{"compound": "cubic tantalum (Ta)", "space_group": "Im-3m", "system": "H interstitial defect (H_i), most stable site, H next to 4 Ta, H taken from H2 gas", "method": "r²SCAN+rVV10 on rescaled r²SCAN geometries", "solution energy without ZPE correction [eV]": -0.52, "ΔE_sol (with r2SCAN ZPE correction) [eV]": -0.41}
{"compound": "CuAl2", "space_group": "I4/mcm", "system": "Si on Al's site, rich limits set by the pure elements or spontaneous vacancies, ignoring other compounds", "method": "optB86b-vdW on r²SCAN geometries", "remark": "not checked against measurements", "Si impurity formation energy in the Cu-rich limit, referenced to bulk Si [eV]": 0.17, "Si impurity formation energy in the Al-rich limit, referenced to bulk Si [eV]": 0.41}
{"compound": "interstitial Co in a-SiCN:H with 39 at.% H", "system": "charge 0, mean over cells' lowest sites", "method": "r²SCAN+rVV10 on r²SCAN geometries", "remark": "not checked against measurements; the glass is a bond-switching model", "solution energy with respect to elemental bulk Co [eV]": 1.95, "dissolution energy with respect to a free Co atom [eV]": -2.94}
{"compound": "tetragonal dimolybdenum nitride (Mo2N)", "space_group": "I4_1/amd", "system": "Mn dopant on a N site (Mn_N), rich limits set by the pure elements or spontaneous vacancies, ignoring other compounds", "method": "PBEsol on r²SCAN geometries", "remark": "not checked against measurements; the host's order may not be its lowest; the perfect host can distort, which makes this less sure", "Mn impurity formation energy in the Mo-rich limit, referenced to bulk Mn [eV]": 4.10, "Mn impurity formation energy in the N-rich limit, referenced to bulk Mn [eV]": 4.70}
{"compound": "Pd interstitial in a-Ta50Si20N30", "system": "relaxed from the largest voids, mean over sites", "method": "PBEsol on r²SCAN geometries", "remark": "not checked against measurements; a learned potential made the glass; the glass settled further at some sites", "solution energy with respect to elemental bulk Pd [eV]": -0.26}
{"compound": "organosilicate glass (SiCOH) with one methyl group to each Si (modelled as Si22C22O33H66)", "system": "one N2 molecule, at one cell's lowest site, centred 2.39 Å from the nearest atom of the undisturbed glass, closest contact N to H 2.76 Å", "method": "PBE0-D3(BJ) on r²SCAN+rVV10 geometries", "remark": "not checked against measurements; the glass is a bond-switching model", "energy of solution from the gas phase (negative if energetically favourable) [eV]": -0.19}
{"compound": "cubic titanium nitride (TiN)", "space_group": "Fm-3m", "system": "Pt dopant on a Ti site (Pt_Ti)", "method": "r2SCAN", "remark": "not checked against measurements", "Pt impurity formation energy, referenced to bulk Pt and bulk Ti [eV]": 7.50}
{"compound": "V", "space_group": "Im-3m", "system": "interstitial C, most stable site, C next to 6 V, C taken from diamond", "method": "r²SCAN+rVV10 on rescaled r²SCAN geometries", "remark": "the same calculation in r2SCAN missed its lab check on heats of solution; run without spin, though r2SCAN would give the crystal moments", "solution energy without ZPE correction [eV]": -1.24}
{"compound": "an extra Pb atom in amorphous Al2O3", "system": "charge +4, Fermi level at mid-gap, mean over cells' lowest sites", "method": "r2SCAN", "remark": "not checked against measurements; a learned potential made the glass", "solution energy with respect to elemental bulk Pb [eV]": 7.17, "dissolution energy with respect to a free Pb atom [eV]": 4.36}
{"compound": "AlN (amorphous)", "system": "one He atom, at one cell's lowest site, centred 2.47 Å from the nearest atom of the undisturbed glass, closest contact He to Al 2.49 Å", "method": "r²SCAN on r²SCAN+rVV10 geometries", "remark": "not checked against measurements; a learned potential made the glass", "energy of solution from the gas phase (negative if energetically favourable) [eV]": 0.31}
{"compound": "trigonal tantalum hemicarbide (Ta2C)", "space_group": "P-3m1", "system": "Ru dopant on a Ta site (Ru_Ta), rich limits set by the pure elements or spontaneous vacancies, ignoring other compounds", "method": "PBEsol on r²SCAN geometries", "remark": "not checked against measurements", "Ru impurity formation energy in the Ta-rich limit, referenced to bulk Ru [eV]": 1.59, "Ru impurity formation energy in the C-rich limit, referenced to bulk Ru [eV]": 0.59}
{"compound": "cubic iridium (Ir)", "space_group": "Fm-3m", "system": "N interstitial defect (N_i), most stable site, N next to 4 Ir, N taken from NH3 with release of H2", "method": "PBEsol on rescaled r²SCAN geometries", "remark": "the same calculation in r2SCAN missed its lab check on heats of solution", "solution energy without ZPE correction [eV]": 4.08, "ΔE_sol (with r2SCAN ZPE correction) [eV]": 3.71}
{"compound": "amorphous porous organosilicate (SiCOH) with a 2:3 molar ratio of methyl groups to silicon (Si27C18O45H54 structural model)", "system": "one Ne atom, at one cell's lowest site, centred 2.46 Å from the nearest atom of the undisturbed glass, closest contact Ne to H 2.54 Å", "method": "r²SCAN+rVV10", "remark": "not checked against measurements; the glass is a bond-switching model", "energy of solution from the gas phase (negative if energetically favourable) [eV]": -0.10, "ZPE correction to the solution energy [eV]": 0.01}
{"compound": "Al2O3 (amorphous)", "system": "one Ne atom, at one cell's lowest site, centred 2.49 Å from the nearest atom of the undisturbed glass, closest contact Ne to Al 2.62 Å", "method": "r²SCAN+rVV10", "remark": "not checked against measurements; a learned potential made the glass", "energy of solution from the gas phase (negative if energetically favourable) [eV]": 0.07, "ZPE correction to the solution energy [eV]": 0.03}
{"compound": "hexagonal tantalum nitride (TaN)", "space_group": "P-6m2", "system": "He interstitial defect (He_i), most stable site, He next to 3 N and 6 Ta, He taken from He gas", "method": "r2SCAN", "remark": "not checked against measurements", "solution energy without ZPE correction [eV]": 5.15, "E_sol (with ZPE) [eV]": 5.31}
{"compound": "an extra Sb atom in hydrogenated amorphous silicon nitride (SiN:H) with 20% H", "system": "charge +2, Fermi level at mid-gap, mean over cells' lowest sites", "method": "HSE06 on r²SCAN geometries", "remark": "not checked against measurements; the glass is a bond-switching model; the guest binds to a flaw of the glass in some cells", "dissolution energy with respect to a free Sb atom [eV]": 1.23}